Simulation summary

1. orthorhombic Rb3ReO4 (Imm2): PBEsol (remark: doubtful) minimum first-shell distance around Re 1.797 angstrom, first-shell Re bond distance (max.) 1.821 angstrom
2. monoclinic ordered NbReS3.5Te0.5 (Pm): HSE06+D3 minimum first-shell distance around Re 2.373 angstrom, first-shell Re bond distance (max.) 2.662 angstrom
3. monoclinic Ta4ReTe10 (Cm): r2SCAN+rVV10 minimum first-shell distance around Re 2.693 angstrom, first-shell Re bond distance (max.) 2.725 angstrom